{"formula": "Sc3HfRu4", "sg": "R-3m", "xc": "r2SCAN", "V/N [A^3/atom]": 16.4}